First-principles data

| Compound | Symmetry | Functional | Remark | Excess enthalpy over a mechanical mixture of R3c InAlO₃ and R3c ScAlO₃ [meV atom⁻¹] |
|---|---|---|---|---|
| ScInAl₂O₆ | R3 | PBEsol | doubtful: it includes the strain energy of another functional's geometry | 4.569 |